When the etch step (*Si)3Si• + SF4(g) → (*Si)3SiF + SF3(g) (the dangling bond taking F from SF4) on H-terminated Si(111) (one H per surface Si atom) (supercell cross-section 1.15 nm²) is calculated with HSE06-D3(BJ)//r²SCAN+rVV10 (remark: this method missed its lab check on barriers; semilocal DFT tends to lower or remove radicals' barriers), the barrier height ΔE‡ above the adsorbed pre-reaction complex is 0.58 eV, the TS energy relative to isolated reactants is 0.16 eV and the overall reaction barrier, taken as the greatest climb from any state to a later one on the energy profile including desorption is 0.58 eV.

When V-doped 2H-MoSe2 (P63/mmc, 12.5% of Mo sites substituted, 2.0×10²¹ cm⁻³) (bulk layered structure, periodically repeated neutral impurities, r2SCAN+rVV10 lattice of the pure host, spin-orbit coupling not included) is calculated with LAK on r²SCAN+rVV10 geometries (remark: not checked against measurements; the sampled k-points may miss some valleys), the valence band maximum relative to the Fermi level in the undoped crystal with the same hole density and a uniform neutralising background is 0.471 eV.

When the reaction O2* → 2 O* on Rh(111) precovered with 6.0 O per nm² (1.01 nm² cell) is calculated with harmonic transition-state theory on optB88-vdW//rev-vdW-DF2 (remark: the same calculation in rev-vdW-DF2 missed its lab check on clean surfaces' barriers; any barrier to entering the layer is left out), the decadic logarithm of the reactive sticking coefficient at 300 °C in the absence of blocking by the layer is 0.0.

We ran RPBE on r²SCAN geometries on Al diffusing by the vacancy mechanism in titanium mononitride [Fm-3m] (at a N lattice site with a paired N vacancy, rich limits bounded by the pure elements or by spontaneously forming vacancies, no competing compounds included) (remark: the same calculation in r2SCAN missed its lab check; diffusion in real samples may be far faster) and found that its activation energy for diffusion including vacancy formation in the titanium-rich limit is 1.75 eV and its activation energy for diffusion including vacancy formation in the nitrogen-rich limit is 3.52 eV.

When a free-standing (011) film of 3 cation layers cut from monoclinic (P21/c) ZrO2 (bare) is calculated with one-shot HSE06 on r²SCAN+rVV10 orbitals and geometries (remark: not checked against measurements), the E_surf (mean of both faces) is 1.56 J/m2 and the E_rel (reference: bulk monoclinic P21/c) is 1233.5 meV per cation.

When the reactant-side complex (MoOF4 + SiH(OSiH3)3 → MoH(O)F3 + SiF(OSiH3)3, gas phase) (singlet; second reactant: a molecular model of a hydride; surface modeled: silica) is calculated with PBE0-D3(BJ)//ωB97X-D3(BJ) (remark: not checked against measurements), the enthalpy relative to the separated reactants at 298 K is -50.9 kJ/mol.

We ran TASK on r²SCAN+rVV10 geometries on a wurtzite AlN(0001) film sandwiched between two Mo(110) electrodes under short-circuit boundary conditions (tFE = 12 cation layers, Mo (bcc) strained to the FE, abrupt interfaces, single domain) (remark: the same calculation in HSE06 missed its lab check) and found that its Φn (P pointing away from the interface) is 3.02 eV, its n-type SBH (polarization into the interface) is 3.72 eV, its p-type Schottky barrier with polarisation pointing away from the interface is 2.99 eV and its hole Schottky barrier height with polarization pointing toward the interface is 2.30 eV.

When an O atom (bonded to 2 Ga and 1 Zn at 1.80 to 1.99 Å) in amorphous InGaZnO4 quenched at 3 K/ps (pristine, quenched model 4) is calculated with DFT (r2SCAN) (remark: such values missed their lab check; a learned potential made the glass), the nuclear quadrupole coupling constant C_Q of ¹⁷O is 5.19 MHz and the EFG tensor asymmetry is 0.36.